Computed values

A defect pair of a C-on-O substitution and a C-on-O substitution (C_O–C_O) in m-hafnium oxide (minimum-energy configuration at every charge state) was studied in r2SCAN (remark: not checked against measurements), where its relaxation volume in charge state 0 equals 8.3 Å3, its formation energy sensitivity to equibiaxial tensile strain in the (001) plane for the defect with charge 0, ∂E_form/∂ε equals -45 meV/% and its strain coefficient of the formation energy for uniaxial stress along [100], tension positive, charge state q = 0 equals 17 meV/%.
Within ωB97M-V//ωB97X-D3(BJ), the gas-phase ion-pair formation e⁻ + Si(NMe2)3(OiPr) → Si(NMe2)2(OiPr)⁺ + NMe2⁻ + e⁻ (remark: not checked against measurements) is found to have a thermochemical threshold E_th(0 K) of 8.97 eV.
Within LAK on r²SCAN geometries, interstitial H (charge 0; as H on metal; nearest metals Zn at 1.6 Å, In at 2.1 Å, Zn at 3.2 Å, In at 3.5 Å and Ga at 3.6 Å) in underdense amorphous InGaZnO₄ of density 4.75 g/cm³ (remark: not checked against measurements; a learned potential made the glass; the structure isn't a minimum in HSE06; this form is never the stable one in HSE06) is found to have an RMS field spread σ_B of the whole In, Ga and H EPR hyperfine pattern about its center of gravity of 24.9 mT, a standard deviation of the full EPR spectrum due to In, Ga and H hyperfine splittings excluding the largest-contributing nucleus of 11.4 mT and a spin participation ratio (as a fraction of a cell of about 170 atoms) of 0.046.
Within harmonic transition-state theory on r²SCAN+rVV10//rev-vdW-DF2, the reaction Ti(N(CH3)2)Cl2* → TiCl2* + N(CH3)2* on Si/Ti-terminated C54-TiSi2(131) (axes a < b < c) (remark: the same calculation in rev-vdW-DF2 missed its lab check on barriers) is found to have a log₁₀ of the forward rate constant k_f (s⁻¹) at 200 °C of -1.8, a log₁₀ of the forward rate constant k_f (s⁻¹) at 300 °C of 0.6, a log₁₀ of the forward rate constant k_f (s⁻¹) at 400 °C of 2.2 and a log₁₀(k_−1/s⁻¹), reverse step, per site with θ = 1 for each reacting adsorbate, T = 300 °C of 2.6.
Tetrakis(dimethylamido)hafnium adsorbed on a full inhibitor layer of butanoic acid (bound by nPrCOOH → C4H7O2* + ½ H2; 6.3 per nm²) on clean Ru(0001) (in-plane cell area 1.57 nm², pressure of the gas 10 Pa) was studied in transition-state theory on optB88-vdW//r²SCAN+rVV10 (remark: not checked against measurements; with estimated vibrations), where its base-10 logarithm of the equilibrium fractional coverage of the intact adsorbate at 250 °C, without reactions equals -8.8.
An H atom (of a hydroxyl; nearest O at 0.975 and 2.01 Å; its O has Ga at 1.90 Å (which has 4 O), In at 2.26 Å (5 O)) at interstitial H (charge -1; as a hydroxyl; nearest metals Ga at 2.3 Å, Ga at 2.8 Å, In at 2.9 Å, Zn at 2.9 Å and In at 3.3 Å) in amorphous In-Ga-Zn oxide (In:Ga:Zn = 2:2:1) was studied in r2SCAN (remark: such values missed their lab check, which had only other elements; a learned potential made the glass; metals trap two of the electrons, and in HSE06 such forms are almost never as stable as charge +1; includes a lasting rearrangement of the glass), where its nuclear quadrupole coupling constant C_Q of ²H equals 0.271 MHz and its quadrupolar asymmetry parameter η_Q equals 0.10.
Within PBEsol, antipolar orthorhombic HfO₂ (space group Pbca) in which scandium substitutes for 6.25% of the cations and fluorine for 3.12% of the anions (stress-free, Hf₃₀Sc₂O₆₂F₂ SQS supercell, one configuration) (remark: not checked against measurements) is found to have a relative energy with respect to the ferroelectric Pca2_1 phase of -15.3 meV per formula unit.
an In vacancy decorated with 3 H atoms close to the a-Al₂O₃/bixbyite-In₂O₃(001) interface (3.7 Å away from interface 1, within the bixbyite In₂O₃) was studied in TASK (remark: one site in one model; one charge is only metastable; the same calculation in HSE06 missed its lab check), where its (+1/0) charge-transition level measured from the valence-band top of bixbyite In₂O₃ equals -0.23 eV.
Nb-doped polar orthorhombic (Pca2_1) ZrO₂ with Nb on 12.5% of the cation sites and compensating vacancies on 3.12% of the cation sites (stress-free, one Zr₂₇Nb₄O₆₄ SQS, monodomain, 1 = long axis, 3 = polarization direction with fluorite as the nonpolar reference) was studied in r2SCAN (remark: not checked against measurements), where its elastic stiffness C11 equals 269 GPa, its elastic stiffness C22 equals 335 GPa, its elastic stiffness C33 equals 338 GPa, its elastic stiffness C23 equals 103 GPa, its elastic stiffness C13 equals 67 GPa and its elastic stiffness C12 equals 92 GPa.
Within r2SCAN, an O-on-N substitution (O_N) in hexagonal boron nitride (experimental lattice constants, q = +1) (remark: such values missed their lab check, which had only other elements) is found to have an initial-state B 1s BE shift vs. the perfect crystal (avg. of 3 atoms, 1.5 Å from defect center) of 2.49 eV, an initial-state B 1s BE shift vs. the perfect crystal (avg. of 3 atoms, 2.9 Å from defect center) of 1.17 eV and an initial-state B 1s BE shift vs. the perfect crystal (avg. of 2 atoms, 3.3 Å from defect center) of 0.58 eV.
polar orthorhombic (Pca21) ZrO2 with Ti on 6.25% of the cation sites (clamped to the polar phase's (001) plane at +3% biaxial strain, in its own lowest orientation, one quasi-random Zr30Ti2O64 cell) was studied in r²SCAN+rVV10 (remark: not checked against measurements), where its shortest axis of the pseudocubic unit cell equals 4.965 Å, its median of the three pseudocubic lattice parameters equals 5.192 Å and its largest pseudocubic lattice parameter equals 5.422 Å.
Within PBEsol ΔSCF on r²SCAN+rVV10 geometries, a Hf atom (in Cl3HHfInO2; bonded to O and 3 Cl, and to O of the surface) of the adsorbed product of the step In-O-H* + HfCl4 → In-O-HfCl3* + HCl (earlier: InMe3 binds at O-H and loses Me as CH4, then H2O replaces the grafted group's Me with OH, releasing CH4 (twice)) on (101) surface of α-cristobalite SiO₂ with a single-silanol density of 4.9 nm⁻² (adsorbate coverage of 0.61 per nm²) (remark: not checked against measurements; the product may have lower forms; less sure for a transition metal in a compound) is found to have a XPS chemical shift of Hf 4f7/2 vs. Hf bonded to 4 Cl in HfCl₄(g) of -1.47 eV.
the gas-phase reaction RuCp2 + Si(OH)3(Si(OH)3) → Ru(Si(OH)3)Cp + Si(OH)3(cyclo[CHCHCHCHCH]) (second reactant: a molecular model of an oxygen vacancy, which is an Si-Si bond; surface modeled: silica) was studied in PW6B95-D3(BJ)//ωB97X-D3(BJ) (remark: not checked against measurements; the new group bends back onto the metal, which a surface may not allow), where its Δ_rH(298 K) equals 283.7 kJ/mol.
An Al-on-Zr substitution (Al_Zr) in m-zirconia (charge 0, spin 1/2, about C1 symmetry, nucleus: Zr with 7 O at 2.05 to 2.32 Å, 2.32 Å from the atom with the most spin) was studied in PBEsol on HSE06 geometries (remark: a lower, rearranged state exists; the isotropic part lacks core polarization), where its ⁹¹Zr anisotropic hyperfine coupling constant b (A∥ = a + 2b) equals 0.41 MHz.
Within ωB97M-V//r²SCAN+rVV10, the reaction InCl* + F* + SiCl4(g) → InCl2* + SiFCl3(g) at a top In atom (originally bonded to 3 O and 3 F) on fluorinated bixbyite In₂O₃(111) with 3.4 F/nm² (cell area 1.78 nm²) (remark: not checked against measurements; a state may be metastable) is found to have a ΔE of ligand uptake of -0.88 eV.
Within r²SCAN+rVV10, a substrate-free SnO₂ film (tetragonal rutile, P42/mnm) with (100) orientation and 3 layers of cations (clean surface) (remark: not checked against measurements) is found to have an E_surf (mean of both faces) of 1.67 J m-2, an E − E_bulk(rutile, P42/mnm) of 1057.1 meV per cation and a size of the vacuum-level shift from one face to the other of 0.00 eV.
Within PBEsol ΔSCF on r²SCAN+rVV10 geometries, an F atom (bonded to Si; one of 2 alike) of intact adsorbed SiF2 on pristine RuAl (110) facet (adsorbate coverage of 1.00 per nm²) (remark: its lab check passed, but had no case like this) is found to have a F 1s core-level binding energy (CLBE, Fermi-level reference, aligned to one measured peak) of 684.94 eV.
molybdenum disilicide (MoSi₂) (space group I4/mmm, tetragonal) (C11b crystal stretched along [100] under a constant background P = −2 GPa, stress and strain given as increments from the hydrostatic state, all other stress increments relaxed to zero) was studied in PBEsol (remark: past the first instability in r2SCAN), where its true tensile stress σ at ε = 15% equals 35.7 GPa, its true tensile stress σ at ε = 16.2% equals 35.0 GPa and its true tensile stress σ at ε = 17.5% equals 33.0 GPa.
An N atom (bonded to 2 C and In; one of 3 alike) of gaseous tris(dimethylamido)indium (In(NMe2)3) (free gas-phase molecule) was studied in PBEsol ΔSCF on r²SCAN+rVV10 geometries (remark: its lab check passed, but lacked some of these elements), where its N 1s BE (vs. E_vac, one-point calibration to experiment) equals 403.41 eV and its XPS chemical shift of N 1s vs. N bonded to 3 H in NH₃(g) equals -2.11 eV.
an isolated neutral He–Mg atom pair (lowest-energy electronic solution found, head-on encounter, energy as E_CM) was studied in scalar-relativistic Hartree-Fock (remark: not checked against measurements), where its classical turning point at 1 eV equals 1.886 Å, its classical turning point at 3 eV equals 1.374 Å, its classical turning point at 10 eV equals 1.027 Å, its classical turning point at 30 eV equals 0.771 Å, its classical turning point at 100 eV equals 0.4996 Å and its classical turning point at 300 eV equals 0.2864 Å.
Zr_Ga at the ISF on the (111) plane in gallium phosphide (GaP) (space group F4̄3m, cubic) (q = +1, with respect to the same defect in the bulk on the polar fault's low-energy side) was studied in r²SCAN (VASP) (remark: not checked against measurements; uncertain by about 0.005 eV from the potential step across the fault), where its E_seg (hexagonal stacking, 0.4 Å from the fault midplane toward the cation face) equals -0.151 eV, its relative defect energy ΔE at a hexagonal (h) site 2.8 Å from the fault mid-plane towards the anion-polar face equals -0.079 eV, its segregation energy in a cubic-stacked layer 3.6 Å from the fault centre towards the cation face equals -0.086 eV, its E_site (cubic stacking, 5.9 Å from the fault midplane toward the anion face) equals -0.003 eV and its segregation energy in a cubic-stacked layer 9.9 Å from the fault centre towards the cation face equals 0.002 eV.
Sn substituting for Al at the Σ5 (310)[001] symmetric tilt grain boundary in CsCl-type NiAl (3.86 solute atoms per nm²) was studied in r²SCAN + Landauer transport (remark: this method missed its lab check on pure metals' clean boundaries; may not be converged), where its additional specific resistance due to the solute equals 0.131 fΩ m², its areal resistance equals 0.705 fΩ m², its electron reflection coefficient R (mean) equals 41.4 % and its G/A (Landauer) equals 0.5867 ×10¹⁵ S/m².
Within optB88-vdW//rev-vdW-DF2, surface decomposition of OSiO* to SiO* + O* on the Al termination of Al₃Ta(110) (remark: not checked against measurements) is found to have a reaction energy with each species adsorbed separately of 0.57 eV.
The reaction Si-C + CH3OH → Si-OCH3 + H-C of one molecule with one Si-C bond in hydrogenated amorphous silicon carbonitride (SiCN:H) with 39% H (modelled as Si36N22C28H54) (at one 1.92 Å bond picked for a low transition state, with the attacked Si bonded to 2 N and 2 C, and the leaving C to 1 H and 3 Si at angles of 93°, 102° and 146° to the bond) was studied in r²SCAN on r²SCAN+rVV10 geometries (remark: the same calculation in r2SCAN+rVV10 missed its lab check on reaction energies; the glass is a bond-switching model), where its energy change on reaction, starting from the free gas and the gas-free glass (negative when favoured) equals -0.77 eV.